Q: What does r2SCAN meta-GGA give for Cs2Rb2RuO4 [C2/m]?
A: The 5p-projected electron count per Cs site in the occupied bands is 5.9, the mean energy of the filled cesium 5p states measured from the valence band edge is -8.72 eV, the 4p-projected electron count per Rb site in the occupied bands is 5.9, the mean energy of the filled rubidium 4p states measured from the valence band edge is -11.45 eV, the 4d-projected electron count per Ru site in the occupied bands is 6.0 and the mean energy of the filled ruthenium 4d states measured from the valence band edge is -3.15 eV.

Q: What does r2SCAN meta-GGA give for ScCuGa [P63/mmc, hexagonal]?
A: The 4p-projected electron count per Ga site in the occupied bands is 2.8 and the Ga 4p-band center vs. EF (occupied states) is -2.49 eV.

Q: What does r2SCAN meta-GGA give for AgAu7In2Sn2 [I4/mmm, tetragonal]?
A: The 4d-projected electron count per Ag site in the occupied bands is 9.9, the Ag 4d-band center vs. EF (occupied states) is -4.51 eV, the 5d-projected electron count per Au site in the occupied bands is 9.7, the Au 5d-band center vs. EF (occupied states) is -4.73 eV, the 5s-projected electron count per In site in the occupied bands is 1.5 and the In 5s-band center vs. EF (occupied states) is -5.13 eV.

Task: estimate the r2SCAN+U result for Li2NiMnTi2O8 [C2/m, monoclinic].
Answer: 2p-projected electron count per O site in the occupied bands 5.0 and mean energy of the filled oxygen 2p states measured from the valence band edge -3.21 eV